Formula & Space group & Functional & Result \\
\hline
cubic magnesium platinum arsenide MgPtAs & F-43m, cubic & PET-OMat-S (machine-learned potential) & Hill shear modulus 19.35 GPa; Young's modulus (Voigt–Reuss–Hill average) 54.29 GPa; C11 107.2 GPa; C12 85.60 GPa; C44 28.62 GPa; VRH Poisson's ratio 0.403 \\
cubic rubidium vanadium nitride RbVN2 & Fd-3m, cubic & DFT (PBEsol) & Hill shear modulus 37.14 GPa; Young's modulus (Voigt–Reuss–Hill average) 100.2 GPa; C11 141.2 GPa; C12 95.83 GPa \\